Computed values

Compound  Space group  Theory  ρ_calc [g cm⁻³]  Energy relative to competing phases [meV per atom]  Cohesive energy [eV/atom]  measured
YScS3  Pnma, No. 62  r2SCAN  3.59  11  5.70  YScS3 (orthorhombic, Pna21): density = 3.63 g/cm³ (single crystal, X-ray density)